compound	symmetry	method	remark	total magnetic moment per atom [Bohr magnetons per atom]
YCrN2	R-3m	r²SCAN	-	0.00
CsRbAu2	P4/mmm	GGA-PBE	-	0.00
Mn2ReO6	P42/mnm	r²SCAN	the magnetic order is undecided	1.00
As2La2Ni	#194	r²SCAN	-	0.00
BaCuFTe	#129	HSE	-	0.00
Eu2F2HI	#164	r²SCAN	-	2.33
Cs2K4TlP3	P1	r2SCAN+rVV10	-	0.00
Ba2BiMnO6	#225	r2SCAN+U	-	0.00
epsilon-zinc hydroxide	-	r²SCAN	-	0.00
H3MnO6V2	#1	r2SCAN+U+rVV10	the magnetic order is undecided	0.67
BaCa2F6	Immm	HSE	-	0.00
CuO (cupric oxide)	#84	GGA-PBE	-	0.04
Ca3Fe9O16	#8	r2SCAN+U	the magnetic order is undecided	0.57
ScAsO4 (scandium arsenate)	#88	GGA-PBE	-	0.00
CI2La2	#166	r2SCAN+D4	-	0.00
C4GeTa4V	#156	r²SCAN	-	0.00
Li3NbS4	Pmn21	r²SCAN	-	0.00
PtS-type platinum(II) oxide	-	r²SCAN	-	0.00
NbS2I2	C2/m	HSE06+D3	-	0.00
B-type thulium oxide	-	HSE	4f moments left out	0.00
VFeBC	Cmcm	r²SCAN	-	0.37
AlBe2CuSe4	#31	HSE	-	0.00
B7Ca18F36N7	#143	r²SCAN	-	0.00
PtGe2 (platinum digermanide)	#225	r²SCAN	-	0.00
Cs3Ag2Au	Immm	GGA-PBE	-	0.00
CaNbO2N (calcium niobium oxynitride)	#24	r2SCAN+rVV10	-	0.00
VF4 (vanadium tetrafluoride)	#46	r2SCAN+U	-	0.00
B2LuO6Sc	#148	r²SCAN	-	0.00
Cu4ScTi	#216	r²SCAN	-	0.00
Br3RbSr	#62	GGA-PBE	-	0.00
NaO6Si2Tc	#15	r²SCAN	the magnetic order is undecided	0.20
HfSe3Ta5	#59	r2SCAN+rVV10	-	0.00